| compound | space group | theory | remark | energy relative to the composition-weighted average of LaY₂Sc₃O₉ and LaBi₂Sc₃O₉ in their Cm forms [meV/atom] |
|---|---|---|---|---|
| BiLaO₉Sc₃Y | Cm | WC | doubtful: it includes the strain energy of another functional's geometry | -2.315 |